RPBE on r2SCAN geometries predicts that Zr substituting for Ta at the unstable stacking fault for 1/2[1-11] slip on (110) in Ta (Im-3m, cubic) (remark: not checked against measurements) has an E_seg at the site nearest the fault plane, negative for binding of -0.250 eV.
r2SCAN+rVV10 gives the etch step *Ga + *OH + HBr(g) → *Ga-Br + H2O(g) (HBr turning OH into H2O) on hydroxylated (010) surface of β-Ga2O3, with terminal and bridging OH at 5.8 and 5.8 nm⁻² respectively (1.37 nm² cell) (remark: not checked against measurements; a barrierless path may exist; a higher saddle may lie on the way; the saddle covers only a later part of the step) a reaction barrier relative to the initial structure of the pathway of 0.21 eV and an E_TS (relative to separated reactants) of -0.87 eV.
BEEF-vdW on rev-vdW-DF2 geometries gives an ordered monolayer of the thiol C4H10S (R-SH → RS* + ½ H2, R = butyl) on clean β-Mo2N (001) surface (3.69 molecules per nm², 2 per cell) (remark: not checked against measurements; r2SCAN+rVV10's magnetism here may be an artefact; the uncoated surface has a lower, rebuilt form) an average reaction energy per adsorbate (uncoated surface and gas as reference, negative = favourable) of -1.93 eV.
TASK on r2SCAN geometries predicts that cubic SrTiO3 (Pm-3m) doped with La on 3.7% of the Sr sites (6.2×10²⁰ cm⁻³) (periodic array of neutral dopants, at the undoped r2SCAN lattice, no spin-orbit coupling) (remark: the same calculation in HSE06 missed its lab check; forms that distort the whole host were lower) has a Fermi energy referenced to the VBM of 2.890 eV, an optical effective mass of electrons m*_opt of 0.755 m₀ and an unscreened Drude plasma energy of 1.07 eV.
HSE06 gives a W substitutional on C in 4H-SiC (P6_3mc, hexagonal) (4H polytype, hexagonal (h) C site, charge +3, 1 unpaired electron, W relaxed off the site, like an interstitial beside a vacancy) (remark: from a small supercell, whose images affect the defect strongly) a distance r(W–C) to the 3rd–4th nearest C (counting atoms neighbouring W or its initial position) of 2.37 Å, a radial force constant for the 3rd to 4th shortest W–C contacts (counting C atoms neighbouring W or its unrelaxed site) of 4.0 eV/Å², a distance r(W–Si) to the 4th–5th closest Si (counting the neighbours of W and those of its starting position) of 2.44 Å, a radial force constant for the 4th to 5th shortest W–Si contacts (counting Si atoms neighbouring W or its unrelaxed site) of 10.0 eV/Å², a distance r(W–Si) to the 6th nearest Si (counting atoms neighbouring W or its site before relaxation) of 3.47 Å and a stretching constant k(W–Si) for the 6th nearest Si among atoms neighboring W or its starting site of -2.2 eV/Å².
r²SCAN predicts that a Tc substitutional on In in zinc-blende InP (charge 0, atom: In with 4 P at 2.56 to 2.60 Å, 4.1 Å from the defect) has a ground-state Bader charge of In of 0.80 e and a change in In Bader charge relative to the perfect crystal of -0.02 e.
PBEsol predicts that the band of the antisymmetric Ge-H stretch of GeH2 bonded to two Ge (mixed with the antisymmetric Ge-H stretch of GeH2 bonded to Ge; one mode per cell) at the reacting site after the step Ge2H6(g) → Ge2H5* + H* (at the two atoms of one dimer (bare Si and bare Ge)) on clean (2 × 1) Si(001) surface (2.4 nm² cell) (remark: the product may have lower forms) has a harmonic wavenumber of 2075 cm-1.
transition-state theory on r2SCAN+rVV10 predicts that the reaction O-H* + O-PCl2* → (O)2PCl* + HCl (later ligand exchange; following O-H* + PCl3 → O-PCl2* + HCl; the grafted P is bonded to one O of the surface) on amorphous SiO2 with 4.1 OH groups per square nanometer (1.45 nm² cell) (remark: this method missed its lab check on barriers; one patch of a glass that a learned potential made) has a log10 of the rate constant in s⁻¹ at 100 °C of -4.2, a log10 of the rate constant in s⁻¹ at 200 °C of -0.8, a log10 of the rate constant in s⁻¹ at 300 °C of 1.5 and a log10 of the rate constant in s⁻¹ at 400 °C of 3.1.